DFT results

Formula & Symmetry & System & Theory & Remark & Work function Φ [eV] \\
\hline
Mn6CN2 & P-31m & (11-20) surface, 4.7 Å film & hybrid DFT (HSE06) & doubtful & 3.21 \\
SrRuSi$_{3}$ (100) surface & I4mm & film 8.4 angstroms in thickness & DFT-PBEsol & - & 3.68 \\
CoNiCu$_{3}$ & - & slab cut parallel to the (11$\bar{2}$0) plane, roughly 7 Å in thickness, outermost Co sites occupied by Ru & hybrid DFT (HSE06) & doubtful & 4.26 \\
YZrCo$_{2}$ (110) surface & P4/mmm & film 9.0 angstroms in thickness & hybrid DFT (HSE06) & - & 3.70 \\
Cu$_{4}$MnTe$_{4}$ (001) surface & I$\bar{4}$2m & film 11.8 angstroms in thickness & DFT-PBEsol & - & 4.56 \\
Hf$_{3}$C$_{2}$N (10$\bar{1}$0) surface & P$\bar{3}$m1 & film 11.2 angstroms in thickness & r2SCAN+SOC & - & 4.44 \\
Sc$_{6}$Al$_{2}$O (111) surface & Fm$\bar{3}$m & film 15.2 angstroms in thickness & hybrid DFT (HSE06) & - & 3.90 \\
Hf$_{2}$Mn$_{3}$Ga (10$\bar{1}$0) surface & P6$_{3}$/mmc & film 8.5 angstroms in thickness & DFT (r2SCAN) & - & 4.19 \\
Hf$_{5}$AlPb$_{2}$ & - & slab cut parallel to the (101) plane, roughly 7 Å in thickness, outermost Pb sites occupied by Ge & DFT-PBEsol & - & 3.73 \\
Ti$_{3}$V$_{2}$N$_{4}$ (110) surface & C2/m & film 11.1 angstroms in thickness & DFT (LDA) & - & 3.78 \\
NbNi3 & P63/mmc & (0001) surface, 8.5 Å film & hybrid DFT (HSE06) & - & 4.86 \\
Ni3Sn & P63/mmc & (10-10) surface, 9.1 Å film & DFT-PBEsol & - & 4.51 \\
TaSnPt$_{2}$Se$_{8}$ & Pm & ultrathin sheet, N = 2 layers & optPBE-vdW & - & 5.35 \\
Hf$_{3}$NbCN$_{2}$ (100) surface & I4mm & film 6.7 angstroms in thickness & DFT (r2SCAN) & - & 2.93 \\
NbPd2 & - & (010) film, about 10 Å thick, with Pt for the outermost Pd & DFT (r2SCAN) & - & 4.67 \\
Sc$_{2}$Mn$_{2}$Ga$_{2}$C (100) surface & C2/m & film 13.0 angstroms in thickness & DFT (r2SCAN) & doubtful: the cells may be in different spin or electronic states, so their differences needn't come from the stated change & 4.09 \\